1. BiSbSeTe$_2$ [#6], point defect As$_{\mathrm{Te}}$ (site 4 of 4), 25% As doping: optB88-vdW theoretical occupied-unoccupied gap 0.000 eV
2. C11b moly disilicide, (110) slab, 6.8 Å slab: AM05 work function φ 4.16 eV [measured: MoSi2 (I4/mmm): work function = 4.73 eV]
3. Zr$_3$C$_2$ [#167]: r2SCAN meta-GGA a 5.748 Å, c 16.24 Å
4. Hf2ZrN4 [Fd-3m]: PET-MAD-S 1.6 (machine-learned potential) V/N 13.2 Å³/atom